[HSE06 (relaxed in HSE06)] fluorine substituting for oxygen in amorphous InGaZnO₄, site average (remark: a learned potential made the glass; not checked against measurements): O vacancy filling energy relative to ½F₂ (q = 0 empty, q = +1 filled, EF at the CBM, negative if exothermic) = -4.39 eV, O vacancy filling energy relative to ½F₂ (q = +2 empty, q = +1 filled, EF at the CBM, negative if exothermic) = -4.53 eV
[rev-vdW-DF2] bare TiN(100), ordered monolayer of the phosphonic acid C11H25O3P (R-PO(OH)2 → RPO3H* + ½ H2, R = undecyl), 4.48 molecules per nm², 2 per cell (remark: this kind of calculation missed its lab check; such tilts were far too large): average tail tilt angle from the surface normal = 39 degrees
[transition-state theory on HSE06-D3(BJ)//r²SCAN+rVV10 with a CCSD(T) cluster correction] Si(111) with a monolayer of H (one on each outermost Si atom), etch step (*Si)GeF3 + HF(g) → *SiH + GeF4(g) (HF breaking the last Ge-Si back bond), periodic slab with a lateral area of 1.15 nm² (remark: r2SCAN+rVV10 missed its lab check on barriers; a lower path may exist): common logarithm of the rate in s⁻¹ per empty site for crossing the barrier from the gas at 1 Torr and 25 °C = -32.5, common logarithm of the rate in s⁻¹ per empty site for crossing the barrier from the gas at 1 Torr and 250 °C = -17.4, common logarithm of the rate in s⁻¹ per empty site for crossing the barrier from the gas at 1 Torr and 600 °C = -9.2, log10 of the elementary-step rate constant in s⁻¹ from the adsorbed state at T = 25 °C = -27.4, log10 of the elementary-step rate constant in s⁻¹ from the adsorbed state at T = 250 °C = -10.6
[r²SCAN on HSE06 geometries] bixbyite In₂O₃ [Ia3̄, No. 206], Zn replacing In (Zn_In), charge +1, spin 1, on the In site with 6 O at a mean 2.19 Å, about C2 symmetry, nucleus: In with 6 O at 2.13 to 2.29 Å, 4.79 Å from the atom with the most spin, mean of 2 alike (remark: a lower, rearranged state exists; the isotropic part lacks core polarization): isotropic hyperfine coupling constant a_iso for ¹¹⁵In = -36.0 MHz, axial hyperfine parameter b for indium-115 (with A∥ = a + 2b) = 1.04 MHz